β-Si$_{3}$N$_{4}$, tin atom occupying a silicon lattice site (SnSi)
functional: r²SCAN
metastable trap level E$_{t}$ − E$_{v}$ (−/0): 4.46 eV
metastable trap level E$_{t}$ − E$_{v}$ (2−/−): 2.65 eV

beta-Ga$_{2}$O$_{3}$, sulfur–sulfur defect pair (SO–SO)
functional: HSE
remark: S_O–S_O(+4) may not be converged; the host may rearrange around S_O–S_O(+4)
metastable trap level E$_{t}$ − E$_{v}$ (3+/4+): 0.98 eV
metastable trap depth E$_{c}$ − E$_{t}$ (3+/4+): 3.20 eV

2H-AlN, germanium–scandium defect pair (GeAl–ScAl)
functional: r²SCAN
metastable trap level E$_{t}$ − E$_{v}$ (0/+): 4.22 eV
metastable trap level E$_{t}$ − E$_{v}$ (−/0): 3.78 eV

monoclinic HfO$_{2}$, carbon–strontium defect pair (CO–SrHf)
functional: HSE
remark: C_O–Sr_Hf(+4) may not be converged
metastable trap level E$_{t}$ − E$_{v}$ (3+/4+): 2.90 eV
metastable trap depth E$_{c}$ − E$_{t}$ (3+/4+): 2.79 eV